Calculated properties

We ran HSE06 on O_i in a-InGaZnO4 (at a site where it rests at charge 0 as a peroxide ion, with O bonded to Ga at 1.86 Å, Ga at 2.25 Å, and O bonded to Zn at 1.92 Å) (remark: a learned potential made the glass; not checked against measurements, and a related check on crystals missed; the RPA puts such levels lower in energy; one site in one model; includes a lasting rearrangement of the glass) and found that its transition level below conduction band (0/-2) is 1.27 eV.